DFT results

Formula & Case & Functional & Remark & E$_B$(In 3d) − ⟨E$_B$(In 3d, defect-free film)⟩ [eV] \\
\hline
amorphous In-Zn oxide (In:Zn = 2:1) & In atom (with a share of the trapped electrons; neighbours O at 2.13, 2.15 and 2.24 Å; nearest metal Zn at 3.20 Å; 1.56 Å from the defect) at an O vacancy (charge 0; the missing O was bonded to 3 In; nearest metals In at 1.6 Å, In at 2.0 Å, In at 2.4 Å, Zn at 3.1 Å and In at 3.5 Å) & LAK ΔSCF on r²SCAN geometries & not checked against measurements; a learned potential made the glass & -0.24 \\
amorphous multicomponent oxide with In, Ga and Zn cations in a mole ratio of 3:2:1 & In atom (with a share of the trapped electrons; neighbours O at 2.10, 2.16, 2.25 and 2.35 Å; nearest metal In at 2.94 Å; 1.9 Å from the defect) at an O vacancy with one H 2.4 Å away (charge -1; as H on metal; the missing O was bonded to 1 In, 1 Ga and 2 Zn; the metals nearest to the vacant site are In at 1.7 Å, In at 1.9 Å, Ga at 2.5 Å, In at 2.5 Å and In at 3.4 Å) & HSE06 ΔSCF on r²SCAN geometries & not checked against measurements; a learned potential made the glass; it may ionize in a larger cell; metals trap two of the electrons, and in HSE06 such forms are almost never as stable as charge +1; without the cell's charged background, about 0.2 eV higher per unit of positive charge & -0.76 \\
a-InZnO (In:Zn = 5:1) & In atom (neighbours O at 2.07, 2.13, 2.18 and 2.19 Å; H at 1.86 Å; nearest metal In at 3.18 Å; 1.86 Å from the defect) at an O vacancy holding two H (charge +2; as one H on metal and a hydroxyl; the missing O was bonded to 3 In; nearest metals In at 2.0 Å, In at 2.1 Å, In at 2.3 Å, Zn at 3.4 Å and In at 3.6 Å) & LAK ΔSCF on r²SCAN geometries & not checked against measurements; a learned potential made the glass; without the cell's charged background, about 0.2 eV higher per unit of positive charge & 0.51 \\
a-InGaO (In:Ga = 3:1) & In atom (neighbours O at 2.07, 2.11, 2.15, 2.18, 2.26 and 2.40 Å; nearest metal In at 3.16 Å; 3.19 Å from the defect) at interstitial H (charge +1; as a hydroxyl; nearest metals In at 2.5 Å, In at 2.7 Å, In at 2.9 Å, In at 3.2 Å and In at 3.3 Å) & HSE06 ΔSCF on r²SCAN geometries & not checked against measurements; a learned potential made the glass; without the cell's charged background, about 0.2 eV higher per unit of positive charge & 0.09 \\
amorphous multicomponent oxide with In, Ga and Zn cations in a mole ratio of 4:1:1 & In atom (neighbours O at 2.01, 2.12, 2.12, 2.27 and 2.31 Å; nearest metal Zn at 3.01 Å; 2.61 Å from the defect) at an O vacancy (charge +2; the missing O was bonded to 3 In and 1 Ga; nearest metals Ga at 2.3 Å, In at 2.6 Å, In at 2.6 Å, In at 2.6 Å and Zn at 2.7 Å) & r²SCAN ΔSCF & not checked against measurements; a learned potential made the glass; without the cell's charged background, about 0.2 eV higher per unit of positive charge & 0.62 \\
amorphous multicomponent oxide with In, Ga and Zn cations in a mole ratio of 3:1:1 & In atom (with a share of the trapped electrons; neighbours O at 2.13, 2.13 and 2.18 Å; nearest metal Ga at 2.60 Å; 2.73 Å from the defect) at interstitial H (charge -1; as a hydroxyl; nearest metals In at 2.7 Å, In at 2.7 Å, In at 2.7 Å, In at 2.8 Å and Ga at 3.1 Å) & HSE06 ΔSCF on r²SCAN geometries & not checked against measurements; a learned potential made the glass; metals trap two of the electrons, and in HSE06 such forms are almost never as stable as charge +1; includes a lasting rearrangement of the glass; without the cell's charged background, about 0.2 eV higher per unit of positive charge & 0.10 \\